Simulation summary

## tetradymite-type Bi₂Te₂Se [R3̄m]
rev-vdW-DF2 results
net spin moment: 0.00 μ_B/atom

## KIr₃O₆ [P3̄1m]
DFT (r2SCAN) results
remark: the magnetic order is undecided
net spin moment: 0.07 μ_B/atom

## Ba₁₅Sr₈EuAs₁₆ [P1]
r2SCANh results
net spin moment: 0.17 μ_B/atom

## Au2Al3Pb [P4/nmm]
DFT (r2SCAN) results
net spin moment: 0.00 μ_B/atom

## BaZnO₂ [Pnma]
DFT (r2SCAN) results
net spin moment: 0.00 μ_B/atom

## TlGa₃As₄ [I4̄2m]
DFT (r2SCAN) results
net spin moment: 0.00 μ_B/atom

## Zr₈V₇Ge₈ [P4̄m2]
DFT (r2SCAN) results
remark: the magnetic order is undecided
net spin moment: 0.00 μ_B/atom

## Zr₅Si₄ [P4₁2₁2]
DFT (r2SCAN) results
net spin moment: 0.00 μ_B/atom

## Zr₂Ge₂As [Amm2]
DFT (r2SCAN) results
net spin moment: 0.00 μ_B/atom

## Hf5Pd3 [P4/mmm]
DFT (r2SCAN) results
net spin moment: 0.00 μ_B/atom

## Al2F7 [I-4m2]
DFT (r2SCAN) results
net spin moment: 0.00 μ_B/atom

## Mg2GaSbN4 [P2/c]
r2SCAN+rVV10 results
net spin moment: 0.00 μ_B/atom

## Li3NiFeSc3O8 [C2]
r2SCAN+U results
net spin moment: 0.00 μ_B/atom

## Na2Ni3O7 [P-1]
DFT (PBEsol) results
net spin moment: 0.00 μ_B/atom

## In₈Ge₇O₂₄(CO₄) [Cm]
revTPSS results
net spin moment: 0.00 μ_B/atom

## Zr₄V₄Ge₃Si [Pm]
DFT (r2SCAN) results
net spin moment: 0.00 μ_B/atom

## Ti₂Pt₃AuAl₁₄ [Amm2]
DFT (r2SCAN) results
net spin moment: 0.00 μ_B/atom

## Mg₉Sb₂Te₆ [P3̄m1]
r2SCAN+rVV10 results
net spin moment: 0.00 μ_B/atom

## NiSn [P6/mmm]
DFT (r2SCAN) results
net spin moment: 0.00 μ_B/atom

## KCaAs [P4/nmm]
DFT (r2SCAN) results
net spin moment: 0.00 μ_B/atom

## Ti₄AgGa₇Al₄ [P4̄2m]
DFT (r2SCAN) results
net spin moment: 0.00 μ_B/atom

## Sr₇Sn(BO₃)₆ [R3̄]
hybrid DFT (HSE06) results
net spin moment: 0.00 μ_B/atom

## Ni₁₂ZnSb₃ [P4/mmm]
DFT (r2SCAN) results
remark: the magnetic order is undecided
net spin moment: 0.06 μ_B/atom

## Cu2SiTe3 [Imm2]
hybrid DFT (HSE06) results
net spin moment: 0.00 μ_B/atom

## TiAuHg₂ [P4/nmm]
DFT (r2SCAN) results
remark: the magnetic order is undecided
net spin moment: 0.00 μ_B/atom

## CaCu₄P₂ [P4₂/mnm]
DFT (PBEsol) results
net spin moment: 0.00 μ_B/atom

## OsGa₂ [Fddd]
r2SCAN+rVV10 results
net spin moment: 0.00 μ_B/atom

## Sr2La3Ge3 [P63/mcm]
DFT (r2SCAN) results
net spin moment: 0.00 μ_B/atom

## NaSrPaZrO₆ [R3]
DFT (r2SCAN) results
net spin moment: 0.00 μ_B/atom

## LiBe₂BO₄ [I4̄]
DFT (r2SCAN) results
net spin moment: 0.00 μ_B/atom

## SiC3 [I-42d]
r2SCAN+rVV10 results
net spin moment: 0.00 μ_B/atom

## Sc₂Zr₄GaC₄Br [P6₃/mmc]
DFT (r2SCAN) results
net spin moment: 0.00 μ_B/atom